First-principles data

crystal; space group; case; functional; remark; result
initially bare Ru(0001), after adding 15.9 O per nm²; -; one impact of a neutral 25 eV Ar atom, incident along the normal, on a line that passes 0.79 Å from O 1.2 Å above the top and 0.77 Å from Ru at the top, slab at 0 K, at the moment of the greatest force on the projectile; r²SCAN; "not checked against measurements; one trajectory, not a mean"; potential energy (relative to the slab at rest and the projectile far away) 17.47 eV
a-In-Zn-O (cation ratio In:Zn = 1:2); -; "O atom (bonded to 2 In and 2 Zn; 3.18 Å from the defect) at an O vacancy (charge +2; the missing O was bonded to 2 In and 2 Zn; nearest metals Zn at 2.1 Å, Zn at 2.3 Å, In at 2.4 Å, In at 2.4 Å and Zn at 2.8 Å)"; r²SCAN; "not checked against measurements; a learned potential made the glass; includes a lasting rearrangement of the glass; without the cell's charged background, about 0.2 eV higher per unit of positive charge; with the core hole its sign may differ"; "initial-state O 1s binding-energy shift (relative to its element's mean in the defect-free film) 0.13 eV; initial-state O 1s binding-energy shift (relative to the same atom without the defect) 0.18 eV"
a-SiOC (9 at.% C, H-free, Si₄₂C₁₀O₆₄ supercell); -; reaction Si-C + H2S → Si-SH + H-C of one molecule with one Si-C bond, bond with min. ETS among those tested; r2SCAN+rVV10; "barely checked against measurements; the glass is a bond-switching model; probably about 0.2 eV too low, to judge by coupled cluster on molecules"; activation barrier (from the molecule's lowest state beside the bond) 1.98 eV
wurtzite GaN; P63mc; As on N's site next to interstitial F, charge 0, spin 1/2, about Cs symmetry, nucleus: Ga with 4 N at 1.97 to 2.01 Å and 1 F at 2.04 Å, 3.79 Å from the atom with the most spin, mean of 2 alike; r2SCAN on HSE06 geometries; "this charge is never the stable one; the isotropic part lacks core polarization; in a test radical the isotropic part was over 25% off the all-electron value"; "isotropic ⁶⁹Ga hyperfine coupling a -13.5 MHz; axial ⁶⁹Ga hyperfine coupling b (A∥ = a + 2b) 0.51 MHz"
PF₃-precovered (2.1 nm⁻²) Al/Ni-terminated NiAl(110) with AlH₃(N(CH₃)₃) adsorbed; -; surface cell area 0.94 nm²; rev-vdW-DF2; -; "shortest bond from adsorbate Al to surface Ni 2.44 Å; shortest bond from adsorbate Al to surface Al 2.87 Å; shortest bond from adsorbate H to surface Ni 1.55 Å; Al-N bond length within the adsorbate 2.08 Å; C-N bond length within the adsorbate 1.49 Å; longest Al-H bond length within the adsorbate 1.84 Å"
interstitial O in non-crystalline Ga-Zn oxide of metal ratio Ga:Zn = 5:1; -; site where it relaxes to a peroxide ion in the 0 charge state, with one O coordinated to Ga at 1.92 and 2.02 Å and the other to Zn at 1.99 Å and Ga at 2.05 Å; DD-PBE0; "a learned potential made the glass; not checked against measurements, and a related check on crystals missed; a single hole may be bound too weakly; one site in one model"; effective correlation energy U -0.15 eV
amorphous In-Ga oxide (In:Ga = 3:1); -; "O atom (bonded to 3 In; 3.45 Å from the defect) at interstitial H (charge -1; as a hydroxyl; nearest metals Ga at 2.3 Å, Ga at 2.4 Å, In at 2.8 Å, In at 3.0 Å and In at 3.1 Å)"; LAK on r2SCAN geometries; "such values missed their lab check; a learned potential made the glass; it may ionize in a larger cell; metals trap two of the electrons, and in HSE06 such forms are almost never as stable as charge +1"; quadrupole coupling C_Q of ¹⁷O 4.61 MHz
bare TiN(100); -; "C atom (bonded to 2 H, N and C; C-N 1.48 Å, C-C 1.52 Å; one of 3 alike) of intact adsorbed Hf(NEtMe)4, coverage 0.56 per nm²"; PBEsol ΔSCF on r2SCAN+rVV10 geometries; "its lab check passed, but had no case like this; the hole is probably overscreened in this small cell"; core-level C 1s binding energy (from the Fermi level, calibrated to one measured line) 286.57 eV
Al₃Ni₂; P-3m1, No. 164; Nᵢ diffusion, N surrounded by 2 Ni and 4 Al at the rate-determining saddle point for three-dimensional diffusion; r²SCAN; -; "shortest N-Ni distance 1.80 Å; shortest N-Al distance 1.98 Å; distance of N from the nearest ideal Ni site 1.36 Å; length of N's hop 3.01 Å"
a-Ga-Zn-O (cation ratio Ga:Zn = 1:2); -; "O atom (neighbours Zn at 1.95 Å (which has 3 O), Zn at 1.96 Å (4 O), Zn at 1.98 Å (5 O), Zn at 1.99 Å (4 O); 2.65 Å from the defect) at an O vacancy (charge 0; the missing O was bonded to 1 Ga and 3 Zn; nearest metals Zn at 1.4 Å, Ga at 1.7 Å, Zn at 1.9 Å, Zn at 2.4 Å and Zn at 3.4 Å)"; LAK ΔSCF on r2SCAN geometries; "not checked against measurements; a learned potential made the glass"; core-level O 1s binding-energy shift (relative to its element's mean in the defect-free film) -0.60 eV
amorphous In-Ga-Zn oxide (In:Ga:Zn = 2:3:1); -; "H atom (neighbours Ga at 1.61 Å (which has 3 O), In at 2.42 Å (5 O); nearest O at 2.61 and 2.77 Å) at an O vacancy holding one H (charge +1; as H on metal; the missing O was bonded to 2 In, 1 Ga and 1 Zn; nearest metals Ga at 2.1 Å, In at 2.2 Å, Zn at 2.3 Å, In at 2.9 Å and Ga at 3.5 Å)"; HSE06 on r2SCAN geometries; "such values missed their lab check, which had only other elements; a learned potential made the glass"; "quadrupole coupling C_Q of ²H 0.063 MHz; field-gradient asymmetry η 0.17"
nitrogen adatom on a single layer of GaSe in vacuum, with no substrate; -; -; HSE06; "the same atoms are lower as another defect; such values missed their lab check"; "transition level above valence band (0/-1) 1.94 eV; transition level below conduction band (0/-1) 0.91 eV; transition level relative to the vacuum level (0/-1) -4.37 eV"
Au atom inserted into amorphous Ni₅₅W₄₅; -; starting positions at the largest voids, after relaxation, mean over sites; r²SCAN; a learned potential made the glass; "Bader charge of Au (at rest) -0.86 e; Bader volume of Au (at rest) 18.0 Å³; magnetic moment of Au (at rest) 0 μB; distance from Au to its nearest atom (at rest) 2.54 Å"
a free-standing (001) film of 6 cation layers cut from tetragonal (P42/nmc) HfO2; -; indexed on a 3.6 × 3.6 × 5.2 Å cell, with 1 × (O added as a peroxide) on each face per 25 Å² cell; r2SCAN+rVV10; "not checked against measurements; the bare film is only metastable; it may have no barrier to the lower form; only metastable"; "energy change from the bare film (per O added as a peroxide, taking up O2, negative if favorable) -0.046 eV; change in ionisation energy from the bare film (from the bulk band edge, mean of both faces) -0.07 eV"
clean C54 TiSi₂(001) surface; -; "O atom (in C3CoO3; bonded to C, and to Ti of the surface; O-C 1.18 Å, O-surface Ti 2.43 Å) of reacted Co(CO)3(NO) (split into C3CoO3 (on Si and Ti), N (on Si and Ti) and O (on Si and Ti)), adsorbed at an areal density of 0.64/nm²"; r2SCAN ΔSCF on r2SCAN+rVV10 geometries; "its lab check passed, but had no case like this; the thin slab distorts; the surface is metastable, as it has a lower form; other products may be lower"; core-level O 1s binding energy (from the Fermi level, calibrated to one measured line) 532.79 eV
H elimination from adsorbed Ir(hfac)(CO)₂, Ir(hfac)(CO)₂* → Ir(CF₃C(O)CC(CF₃)O)(CO)₂* + H*, on Ir(211) at a CH₃ precoverage of 5.5 nm⁻²; -; 1.82 nm² cell, hfac: hexafluoroacetylacetonate; RPBE//rev-vdW-DF2; -; "energy of the transition state relative to the gas-phase reactant 1.43 eV; energy of the transition state less that on the clean surface, both relative to the gas 1.38 eV"
intact Si–O bond close to the SiO₂/polar-face 4H-SiC interface in model 3; -; 0.2 Å into the amorphous SiO2 from interface 1, the Si face, (0001), of 4H-SiC against SiO2, total charge 0, reaction: Si-O + NH3 → Si-NH2 + H-O; RPBE; "one path at one site in one model; the bonds that change differ from those named; not checked against measurements"; "forward barrier 1.86 eV; reverse barrier 1.12 eV; reaction energy (final less initial state) 0.74 eV"
bare Nb(110); -; "Mo atom (in Cl4Mo; bonded to 4 Cl, and to 4 Nb of the surface) of the adsorbed product of the step MoCl5 → MoCl4* + Cl*, coverage 0.81 per nm²"; PBEsol ΔSCF on r2SCAN+rVV10 geometries; "not checked against measurements; the product may have lower forms; less sure for a transition metal in a compound"; core-level Mo 3d5/2 binding-energy shift (relative to Mo bonded to 6 C in gaseous hexacarbonylmolybdenum, after adding the adsorbate-free surface's work function) -2.74 eV
GaP; -; platinum incorporated on the gallium sublattice (PtGa); DD-RSH-CAM; -; highest stable charge 1 e
(0001) surface of β-Si₃N₄ bearing 6.0 NH₂ and 6.0 NH per square nanometer; -; "band of the skeletal bend at C bonded to O and Ru (mixed with the antisymmetric Ru-C stretch of C bonded to O and Ru; skeletal bend at Ru bonded to six C and N; the lower in wavenumber of 2 such; one mode per cell) at the reacting site after the step Ru(chd)(CO)3 → Ru(chd)(CO)2* + CO (chd = 1,3-cyclohexadiene), cell area 1.5 nm²"; r2SCAN+rVV10; "not checked against measurements; the product may have lower forms"; infrared intensity (per cell, field normal to the surface) 0.0 km/mol
Ni₂Si; Pnma, No. 62; chlorine trapped by the nickel vacancy, lowest-energy Ni site; RPBE on rescaled r2SCAN geometries; "not checked against measurements; the small cell strains the interstitial, raising its energy; includes the vacancy's move to another kind of site"; "log10 of the vacancies per host atom needed to trap half of the Cl (100 °C) -27.3; log10 of the vacancies per host atom needed to trap half of the Cl (400 °C) -15.5; log10 of the vacancies per host atom needed to trap half of the Cl (800 °C) -10.0"
Zn-substituted BAs (F-43m, B-site dopant fraction 6.25%, dopant concentration 2.3×10²¹ cm⁻³); -; regularly spaced neutral dopants, constrained to the pristine r2SCAN cell, no SO coupling; TASK on r2SCAN geometries; "not checked against measurements; the mass is rough, as the band is strongly mixed"; band velocity relative to the undoped band's (corrected for the array's band folding, at the Fermi surface) 0.96
OSr; Fm-3m, No. 225; cleavage fracture on (110) planes, strontium and oxygen in the top layer of each fracture surface, split between planes spaced 1.82 Å apart; r²SCAN; -; "rigid separation energy (at a rigid opening of 0.15 Å) 0.062 J/m²; rigid separation energy (at a rigid opening of 0.3 Å) 0.219 J/m²; rigid separation energy (at a rigid opening of 0.45 Å) 0.433 J/m²; rigid separation energy (at a rigid opening of 0.6 Å) 0.676 J/m²; rigid separation energy (at a rigid opening of 0.68 Å) 0.810 J/m²; rigid separation energy (at a rigid opening of 0.8 Å) 1.010 J/m²"
the gas-phase ligand exchange SnCl2 + SiH2Cl2 → SnHCl + SiHCl3; -; -; PBE0-D3(BJ)//ωB97X-D3(BJ); not checked against measurements; reaction enthalpy at 298 K 55.7 kJ/mol